First-principles data

DFT (LDA) gives CdZn₅S₆ [R3m] a calculated minimum direct energy gap of 1.594 eV. PBEsol+DMFT gives A15 Cr₃Pt [Pm3̄n] (under 6 GPa pressure) a maximum long-time d-shell magnetic moment in the paramagnetic phase of 0.529 Bohr magnetons, a largest unscreened (instantaneous) d-shell local moment of 2.108 Bohr magnetons and a QP mass enhancement of 1.562. rigid-ion Morse (force field) gives CaTi₂O₅ [C2] a Voigt–Reuss–Hill shear modulus of 61.03 GPa, a VRH Young's modulus of 158.5 GPa, a Poisson's ratio (Hill) of 0.299, a longitudinal sound speed in the polycrystalline material of 7.667 km s⁻¹, a polycrystalline shear wave velocity of 4.106 km s⁻¹ and a Debye temperature (elastic) of 590.2 K. DFT (LDA) gives ZrMoS₄ [Pmmn] ([100] axis strained uniaxially by +1.2%) a density of electronic states g(E) within roughly 0.4 eV on either side of the Fermi level of 0.608 states/eV per atom. DFT-r2SCAN gives InBr [Fm3̄m] a D_calc of 4.445 g/cc, a mean NN distance of 3.313 angstrom, a unit-cell edge length a of 6.626 angstrom and an average In-site bond length (6 nearest neighbors) of 3.313 angstrom. As measured, InBr (orthorhombic, Cmcm) has a density of 4.96 g/cm³. PET-OMat-S (machine-learned potential) predicts that YC₆ [R3̄m] has a volume per atom of 10.3 Å3/atom. DFT-PBEsol gives TiPtAl [P63/mmc] a ΔEf of -0.93 eV atom⁻¹. DFT (LDA) gives Rh2O3(II)-type In₂O₃ (under biaxial strain of -1.5% in the (010) plane) a calculated bandgap of 1.03 eV. Experiment gives unstrained In2O3 (cubic, Ia-3) a band gap of 2.8 eV (direct). DFT-r2SCAN predicts that FrKI2 [R-3m] has a lowest zone-centre optic mode frequency (negative when imaginary) of 45.50 cm⁻¹, a mean electronic dielectric constant ε∞ of 2.737, a polarization-averaged long-wavelength refractive index of 1.655 and a Δn (ne − no) of 0.016. DFT-PBEsol gives RbK₃Po₂ [P4̄m2] a bulk modulus K of 12 GPa. DFT-r2SCAN predicts that MgSrCu2 [P63/mmc] has a D_calc of 4.318 g/cc, a mean NN distance of 2.711 angstrom, a unit-cell edge length a of 4.454 angstrom, a unit-cell edge length c of 10.70 angstrom and an average Sr-site bond length (14 nearest neighbors) of 3.505 angstrom. SCAN+rVV10 gives Zr₂AuAg [I4/mmm] a density of electronic states g(E) within roughly 0.2 eV on either side of the Fermi level of 0.946 states/eV per atom and an average Fermi velocity of 5.251 10⁵ m/s. OFR2 gives Hf₃Al₄B₂ [R32] a density of electronic states g(E) within roughly 0.4 eV on either side of the Fermi level of 0.155 states/eV per atom. DFT-r2SCAN gives Zr₂Si₃C₄Ge [I4̄m2] a lowest zone-centre optic mode frequency (negative when imaginary) of 66.56 cm⁻¹. AM05 gives B11 TiAg a lowest zone-centre optic mode frequency (negative when imaginary) of 96.65 cm⁻¹. DFT (LDA) gives YSeF [P6₃/mmc] a ΔEf of -3.05 eV atom⁻¹. DFT-HSE06 predicts that TaAu₂ [P6/mmm] has a volume per atom of 17.1 Å3/atom. DFT-r2SCAN predicts that TaTiSi [Fmmm] (in the HfTiSi lattice) has an intrinsic resistivity at 300 K of 42.9 μΩ cm. DFT-HSE06 predicts that Ti₆N [P3̄1m] has an elastic constant C33 of 316.8 GPa, an elastic constant C44 of 85.79 GPa, a Poisson's ratio (Hill) of 0.244, a longitudinal sound speed in the polycrystalline material of 7.687 km s⁻¹, a polycrystalline shear wave velocity of 4.475 km s⁻¹ and a Debye temperature (elastic) of 597.0 K. WC predicts that Sc₆SiGeC₂ [Fm3̄m] (under biaxial strain of -1.6% in the (001) plane) has a density of electronic states g(E) within roughly 0.2 eV on either side of the Fermi level of 0.459 states/eV per atom. DFT-r2SCAN predicts that MgZnO₂ [R3m] ([112̄0] axis strained uniaxially by -3%) has an average Poisson strain of 0.978 %. vdW-DF3-opt2 gives Nb₂Co [I4/mcm] (under biaxial strain of +3% in the (110) plane) a calculated bandgap of 0.00 eV. r2SCAN+D4 gives Mg2CdZnS4 [R3m] a volume per atom of 17.7 Å3/atom. DFT-HSE06 gives HfZrMo₂Si₂ [I4mm] a density of electronic states g(E) within roughly 0.2 eV on either side of the Fermi level of 0.394 states/eV per atom.